DFT results

[PBEsol + SOC] scandium monotelluride [P6₃/mmc, No. 194]: total e–ph coupling constant = 0.29, percentage of the electron-phonon coupling constant λ from the three lowest branches = 28 %, SC transition temperature (Tc) = 0.00 K, anisotropic superconducting transition temperature = 0.00 K, γ (with electron-phonon mass enhancement) = 3.5 mJ/(K² mol of formula units), N(EF) for both spins = 0.58 per eV per atom
[r2SCAN] La₂MgCu₂ [P4/mbm, No. 127]: total e–ph coupling constant = 0.75, percentage of the electron-phonon coupling constant λ from the three lowest branches = 22 %, SC transition temperature (Tc) = 3.1 K, anisotropic superconducting transition temperature = 3.2 K, Tc (McMillan) = 3.4 K, Allen–Dynes Tc = 3.5 K
[PBEsol + SOC] CaAu [Cmcm]: total e–ph coupling constant = 0.36, percentage of the electron-phonon coupling constant λ from the three lowest branches = 39 %, SC transition temperature (Tc) = 0.00 K, anisotropic superconducting transition temperature = 0.00 K, γ (with electron-phonon mass enhancement) = 5.0 mJ/(K² mol of formula units), N(EF) for both spins = 0.78 per eV per atom
[r2SCAN] ZrIn₂ [I4₁/amd, No. 141]: total e–ph coupling constant = 0.23, percentage of the electron-phonon coupling constant λ from the three lowest branches = 13 %, SC transition temperature (Tc) = 0.00 K, anisotropic superconducting transition temperature = 0.00 K, γ (with electron-phonon mass enhancement) = 2.6 mJ/(K² mol of formula units), N(EF) for both spins = 0.30 per eV per atom